rhombohedral LaGaO3 by DD-RSH-CAM → computed maximum bandgap in the neighbourhood of the Fermi energy 6.711 eV, computed energy separation between the highest filled and lowest empty states 6.711 eV [expt.: LaGaO3 (orthorhombic perovskite, Pnma): band gap = 4.4 eV]
chalcopyrite ZnSnAs2, As-site P, sublattice concentration 1/16 by HSEsol → computed maximum bandgap in the neighbourhood of the Fermi energy 0.648 eV, computed energy separation between the highest filled and lowest empty states 0.648 eV [expt.: undoped ZnSnAs2 (I-42d): band gap = 0.7 eV]
SrWO4 (C2/c) by RS-DDH → computed maximum bandgap in the neighbourhood of the Fermi energy 7.376 eV, computed energy separation between the highest filled and lowest empty states 7.376 eV
Ge2N2O (Cm), Ge-site Ta, sublattice concentration 1/12 by LAK → computed maximum bandgap in the neighbourhood of the Fermi energy 3.139 eV, computed energy separation between the highest filled and lowest empty states 0.298 eV